Computed values

| Compound | Symmetry | System | Functional | Remark | Result |
|---|---|---|---|---|---|
| 4H-silicon carbide | - | (v$_{Si}$ + Ti$_{Si}$) complex, 4H polytype, charge -3, spin 1/2, on the hexagonal site of Si and the quasi-cubic site of Si, about C1 symmetry, nucleus: Si with 4 C at 1.83 to 1.90 Å, 1.83 Å from the atom with the most spin | r2SCAN on HSE06 geometries | - | site spin magnetisation (Voronoi-cell integration) 0.004 electrons |
| diamond cubic silicon | Fd$\bar{3}$m, No. 227 | Ca$_{i}$, charge +1, spin 1/2, about C3v symmetry, nucleus: Si with 4 Si at 2.35 to 2.36 Å, 5.98 Å from the atom with the most spin, mean of 3 alike | r2SCAN on HSE06 geometries | probably depends on the cell's size | site spin magnetisation (Voronoi-cell integration) 0.006 electrons |
| alpha-quartz silicon dioxide | - | (F$_{i}$ + P$_{Si}$) complex, charge +1, spin 1/2, about C1 symmetry, nucleus: Si with 4 O at 1.59 to 1.68 Å, 1.68 Å from the atom with the most spin | hybrid DFT (HSE06) | HSE06, which gave the structure, may spread the hole too far | site spin magnetisation (Voronoi-cell integration) -0.002 electrons; s-orbital spin population in the atom's PAW sphere -0.003 electrons; p contribution to the site's PAW-sphere spin magnetisation -0.007 electrons; integrated d spin density inside the atomic PAW sphere 0.002 electrons |
| ferroelectric orthorhombic hafnium dioxide | - | F$_{O}$, charge 0, spin 1/2, on the O site with 3 Hf at a mean 2.10 Å, about C1 symmetry, nucleus: Hf with 7 O at 2.06 to 2.25 Å, 3.16 Å from the atom with the most spin | PBEsol on HSE06 geometries | this charge is never the stable one; the electron may be partly the host's own | site spin magnetisation (Voronoi-cell integration) 0.195 electrons |
| beta-silicon nitride | - | Ge$_{Si}$, charge -1, spin 1/2, about Cs symmetry, nucleus: Si with 4 N at 1.71 to 1.74 Å, 5.88 Å from the atom with the most spin, mean of 2 alike | r2SCAN on HSE06 geometries | this charge is never the stable one | site spin magnetisation (Voronoi-cell integration) 0.006 electrons |